First-principles data

C6H2N6O2 in No. 14; r2SCAN+rVV10; average Bader charge of C: 0.72 e; average Bader charge of H: 0.54 e; average Bader charge of O: -1.16 e; average Bader charge of N: -0.52 e
SrMg2Ag9 in No. 166; r²SCAN; average Bader volume per Sr atom: 19.5 Å^3; average Bader volume per Mg atom: 9.3 Å^3; average Bader volume per Ag atom: 22.9 Å^3
PdPt3Sb2 in C2/m; r²SCAN; Im ε_inter at ħω = 3 eV: 13; Im ε_inter at ħω = 5 eV: 9.0
Y3Mg3Ag2Al in No. 189; r²SCAN; CIELAB lightness L*: 84; color coordinate a*: 0.00; CIE 1976 b* coordinate: 3; CIELAB chroma: 3